CdO (space group P63/m), (0001) surface, 7.4 Å film; LDA (remark: doubtful: it includes the strain energy of another functional's geometry); surface energy γ 0.74 J m⁻²; vs experiment: CdO (Fm-3m): mean surface energy = 0.5 J/m² (rough surface enthalpy from heat of dissolution of powder, heat of solution calorimetry)
Ni3Mg2As (space group P63/mmc, hexagonal), silver at the magnesium position, substitution level 1/12; r2SCAN; energy of substitution 1.00 eV
Ga2Ge2O7(010) slab (space group P21/c, monoclinic), 4.9 Å slab; HSE06; ionization potential 8.78 eV
Sc3SiC (space group Pm-3m, cubic), neutral scandium vacancy defect, relative to the pure elements, supercell of 40 atoms; r2SCAN+D3(BJ); ΔE_f 2.66 eV
Zn4Sn4Te5Se3 (space group Cmm2, orthorhombic); rev-vdW-DF2; calculated E_gap 0.00 eV
TcSr2O4 (space group I4/mmm, tetragonal); PBEsol; formation energy -2.42 eV/atom
V2CuO6(110) slab (space group P-1, triclinic), 6.4 Å slab; PBEsol; mean NN distance 1.700 Å; vertical distance between the film's topmost and bottommost nuclei 5.183 Å; minimum atomic pair distance r_min 1.639 Å
CrLiKO4 (space group I-4, tetragonal), tantalum at the chromium position, substitution level 1/4; HISS; net spin magnetic moment per cell 1 μB
PBr5(001) slab (space group Pbcm, orthorhombic), 8.4 Å slab; MS0; electron affinity 3.98 eV
Nb5Zr2C3 (space group R-3m, rhombohedral), neutral zirconium vacancy defect, relative to the pure elements, supercell of 40 atoms; PBEsol; ΔE_f 2.66 eV
CdSr2O3 (space group Imm2, orthorhombic), gallium at the cadmium position, substitution level 1/5; PET-OMAD-S (machine-learned potential); energy of substitution -1.06 eV
CdAs2 (space group I4122), Na substituting for Cd, 1 in 8; r2SCAN; unit-cell parameter a 8.090 Å; c-axis lattice parameter 4.741 Å; average distance from the dopant site to its 4 nearest neighbors 2.856 Å; relative change in mean atomic volume 1.685 %
Ca2KRbSb2 (space group P4mm, tetragonal), strontium at the rubidium position, substitution level 1/4; PBEsol (remark: doubtful); energy of substitution 0.33 eV
ULaAs2 (space group P4/mmm, tetragonal); r2SCAN; N(E) within ~0.2 eV of E_F 1.045 states/eV per atom; average Fermi velocity 1.629 10⁵ m/s; spin polarization near E_F 79.85 %; maximum local spin moment 2.458 μB
Ta3YN6 (space group P21/m, monoclinic), arsenic at the nitrogen position (site 6 of 6), substitution level 1/24; r2SCAN (remark: doubtful: the cell isn't fully relaxed); energy of substitution 4.59 eV
AuNiPd2 (space group P4/mmm, tetragonal), silver at the gold position, doped with 25% silver; WC; N(E) within ~0.4 eV of E_F 1.086 states/eV per atom; spin polarization near E_F -57.00 %; net spin magnetic moment per cell 5.615 μB; maximum local spin moment 0.910 μB